ruthenocene on clean W(110), molecular adsorbate, areal density 0.88 nm⁻² / rev-vdW-DF2 (remark: partly dissociated, with a bond stretched by over 18%) / shortest adsorbate–surface Ru–W distance: 2.67 Å